single adsorbed magnesium atom on bare (0001)-oriented theta-TaN terminated by its tantalum plane by r²SCAN+rVV10 (remark: this method missed its lab check on barriers; the slab's magnetism may be an artefact) -> hopping diffusion barrier in the easiest direction 0.152 eV
Ru/Cu(2 ML)/Co(0001) (single adatom, pseudomorphic film) by r²SCAN+rVV10 (remark: not checked against measurements; the added element's arrangement is assumed) -> hopping diffusion barrier in the easiest direction 0.030 eV
single ruthenium adatom on Mo(110) whose surface layer is a quarter Ge by GGA-PBEsol (remark: not checked against measurements; the added element's arrangement is assumed) -> hopping diffusion barrier in the easiest direction 0.745 eV, barrier for exchange with a surface atom 0.419 eV
single Ir adatom on 3% biaxially tensile-strained Cu(110) by r²SCAN+rVV10 (remark: not checked against measurements; the adatom is metastable, as it's lower once it enters or rearranges the surface) -> hopping diffusion barrier in the easiest direction 0.526 eV, hopping diffusion barrier in the second easiest direction 2.107 eV, barrier for exchange with a surface atom 0.337 eV
a single Mo adatom on Ir(100) by RPBE (remark: the same calculation in r2SCAN+rVV10 missed its lab check on barriers) -> hopping diffusion barrier in the easiest direction 1.252 eV, barrier for exchange with a surface atom 0.889 eV
lone Mn adatom on H/Si(111) with every first-layer Si atom bearing one H by GGA-PBEsol (remark: the same calculation in r2SCAN+rVV10 missed its lab check on barriers; the adatom is metastable, as it's lower once it enters or rearranges the surface) -> hopping diffusion barrier in the easiest direction 0.349 eV
lone Cu ad-atom on Al(100) by r²SCAN+rVV10 (remark: this method missed its lab check on barriers) -> hopping diffusion barrier in the easiest direction 1.125 eV, barrier for exchange with a surface atom 0.350 eV
single copper adatom on W(110) whose surface layer is a quarter Al by RPBE (remark: not checked against measurements; the added element's arrangement is assumed) -> hopping diffusion barrier in the easiest direction 0.439 eV